PBE predicts that NaLiCo2O4 [C2/m, No. 12] has a lattice constant a of 10.05 Å, a lattice constant b of 2.890 Å, a lattice constant c of 5.019 Å, a density of 4.891 g/cm³, a mean distance to the nearest neighbour of 1.999 Å and a β of the conventional cell of 99.40 °.
PBE predicts that InAlSbBi [R3m, No. 160] has a bulk modulus of 38 GPa.
optB88-vdW gives a neutral iridium vacancy in IrPt [R-3m, No. 166] (32 atoms per supercell) a density of states within about 0.4 eV of the Fermi level of 1.276 states/eV per atom.
PBE predicts that a (10-10)-oriented surface of NbMn [R-3m, No. 166] (5.2-Å-thick slab) (remark: doubtful) has a density of states within about 0.2 eV of the Fermi level of 1.249 states/eV per atom.
HSE06@PBE predicts that a (0 0 1)-oriented surface of B1 rubidium chloride (16.3-Å-thick slab) has a theoretical smallest direct gap of 6.091 eV. In the lab, bulk RbCl (Fm-3m) shows a band gap of 8.29 eV.
HSE06@PBE predicts that a (0 1 0)-oriented surface of Sn2Ge2SeTe3 [Cm, No. 8] (6.5-Å-thick slab) has a theoretical band gap of 1.0 eV.
SevenNet-0 (machine-learned potential) gives a (0 0 1)-oriented surface of C54-titanium disilicide (8.6-Å-thick slab) a surface energy of 1.2 J/m2.
MACE-MPA-0 (machine-learned potential) gives a (0001)-oriented surface of alpha-quartz silica (9.1-Å-thick slab) a surface energy of 2.2 J/m2. Experimentally, SiO2 (quartz, P3121) has a mean surface energy of 0.78 J/m² (powder).
PBE predicts that a (1 1 0)-oriented surface of D03 Cu3Al (8.3-Å-thick slab) has a mean distance to the nearest neighbour of 2.486 Å, a distance between the film's outermost nuclei of 6.780 Å and a shortest distance between two atoms of 2.463 Å.
PBEsol predicts that a (0 1 0)-oriented surface of In2AlAs3 [Imm2, No. 44] (12.6-Å-thick slab) has an electron affinity of 4.1 eV.
GFN1-xTB (tight binding) gives GeC3 [P-4m2, No. 115] a shear modulus (Hill average) of 201.2 GPa, a Young's modulus (Hill average) of 490.6 GPa, an elastic constant C11 of 553.6 GPa, an elastic constant C12 of 100.7 GPa, an elastic constant C13 of 185.5 GPa and an elastic constant C33 of 583.6 GPa.
LDA predicts that a (1 1 0)-oriented surface of GeCo [Pm-3m, No. 221] (10.4-Å-thick slab) (remark: doubtful: it includes the strain energy of another functional's geometry) has a surface energy of 1.0 J/m2.
BLYP predicts that a niobium-for-aluminum substitution in Heusler TiAlRu2 (dopant: Nb, 12.5%) (remark: doubtful) has a density of states within about 0.4 eV of the Fermi level of 0.565 states/eV per atom.
PBEsol predicts that neutral indium on the germanium site in indium germanate [Fd-3m, No. 227] (44 atoms per supercell) (remark: doubtful: the moment doesn't fit the electron count, so bands are partly filled on this k-mesh) has a theoretical widest gap near the Fermi level of 1.233 eV and a theoretical gap between filled and empty levels of 0.000 eV. Experiment gives undoped In2Ge2O7 (C2/m) a band gap of 4.43 eV.
PW91 gives a (11-20)-oriented surface of NbMoN2 [P-6m2, No. 187] (4.4-Å-thick slab) a density of states within about 0.2 eV of the Fermi level of 0.693 states/eV per atom.
PBE0 gives neutral interstitial oxygen in silver oxide [P42/nnm, No. 134] (biaxially strained by +1.5% in the (001) plane, cell of 24 atoms) a theoretical gap between filled and empty levels of 0.000 eV.
BLYP predicts that VCr3 [Fm-3m] has a density of states within about 0.4 eV of the Fermi level of 0.681 states/eV per atom.
PBE gives a bismuth-for-antimony substitution in sudburyite (palladium antimonide) [P63/mmc, No. 194] (site fraction 1/16) (remark: doubtful: it includes the strain energy of another functional's geometry) a substitution energy of 0.2 eV.
r2SCAN gives a (1 1 0)-oriented surface of eta-AuSn4 [Ccce, No. 68] (11.5-Å-thick slab) a mean distance to the nearest neighbour of 2.809 Å, a distance between the film's outermost nuclei of 10.36 Å and a shortest distance between two atoms of 2.741 Å.
PBE gives the (11-20) surface of Ti2NCl [P-6m2] (7.5 Å film) a surface energy of 0.9 J/m2.
PET-OMat-S (machine-learned potential) gives CaBe2AsP [C2/m, No. 12] a volume of 17 Å³/atom.
PBE gives In3PAsSb [P3m1, No. 156] (remark: doubtful: it includes the strain energy of another functional's geometry) an energy of formation of -0.2 eV/atom.
r2SCAN predicts that In4As3P [P-43m] has a highest zone-centre vibration of the computed cell of 297.8 cm⁻¹ and an energy of mixing from InAs and InP in the F-43m structure of 4.020 meV/atom.
r2SCAN gives a (10-10)-oriented surface of MoAl5 [P6322, No. 182] (8.5-Å-thick slab) (remark: doubtful: it includes the strain energy of another functional's geometry) a surface energy of 2.1 J/m2.